First-principles data

formula	space group	functional	remark	result
CrSi4P4	P1	DFT (r2SCAN)	-	μ_Cr 2.13 μB
NiV3(PO4)6	P1	r2SCAN+U	-	stiffness matrix element C45 -4.0 GPa; stiffness matrix element C46 -5.6 GPa; stiffness matrix element C56 -8.4 GPa
Sr2Ni2Si	R-3m	r2SCAN+rVV10	-	E_f -0.37 eV/atom
CoSb2O3Br2	P-1	r2SCAN+U+rVV10	-	hole effective mass at 27° from [1−10] 0.67 m_0; hole effective mass at 7° from [110] 3.7 m_0; mh at 6° to the (001) plane normal 11 m_0
Rb2Li2ThTe4	C2/m	r2SCAN+rVV10	-	principal EFG component Vzz at the Rb site -1.24 ×10²¹ V/m²; rubidium electric field gradient (EFG) asymmetry parameter 0.08; magnitude of CQ(Rb) 4.02 MHz; highest NQR transition frequency for Rb 2.01 MHz; principal EFG component Vzz at the Li site -0.029 ×10²¹ V/m²; lithium electric field gradient (EFG) asymmetry parameter 0.54
Rb2B10O14(OH)4·H2O	P-1	DFT (r2SCAN)	-	E_f -2.23 eV/atom
Sr3ScIn12	P4/mmm	DFT (r2SCAN)	-	theoretical energy band gap 0.00 eV
tetragonal Rb2WBr2F4	I4/mmm	r2SCAN with spin–orbit coupling	may be wrong, to judge by measurements	magneto-crystalline anisotropy energy density K_MCA -20.0 MJ/m³; anisotropy energy E_ani -26 meV per magnetic atom
cubic NdPt4In	F-43m	DFT (r2SCAN)	-	real part of the dielectric constant at a wavelength of 633 nm 7.6; dielectric loss factor ε″ at 633 nm wavelength 28
Ca5V3O12F	P-1	DFT (r2SCAN)	-	effective mass of holes at 18° to the a-axis 9.4 m_0; hole effective mass at 23° from [011] 11 m_0; effective mass of holes at 15° to the c-axis 18 m_0
monoclinic Zr4IrPd3	Pm	DFT (r2SCAN)	-	bare Drude plasma energy 2.88 eV; lowest of the three principal unscreened plasma energies 2.66 eV; lowest plasmon frequency 14.38 eV; total solar absorptance of an opaque surface 45 %; T_vis of a 10 nm film 26 %; bandwidth of hyperbolic dispersion 0.00 eV
rhombohedral Ba3Pd2Ag	R-3c	DFT (r2SCAN)	-	average volume per atom 32.9 Å^3/atom
LiAc2BiS5	Cmc21	DFT (r2SCAN)	-	theoretical Eg^dir (with SOC) 1.25 eV
BaAgGe2	Cmcm	DFT (r2SCAN)	-	plasma frequency 4.07 eV; √⟨v_F²⟩ 6.46 ×10⁵ m/s; λ × ρ0 20.4 ×10⁻¹⁶ Ω m²; ωp,min 2.44 eV; ωp,max 5.11 eV; ρλ product along the best axis 12.8 ×10⁻¹⁶ Ω m²
monoclinic HfPdAu6	C2/m	DFT (r2SCAN)	-	small-sphere absorption in water over the 400–700 nm range 15 μm²/μm³; small-sphere absorption in water over the 700–1350 nm range 6.0 μm²/μm³
tetragonal Ba2Au3ZnGa4	P-4m2	DFT (r2SCAN)	-	bulk modulus B 66 GPa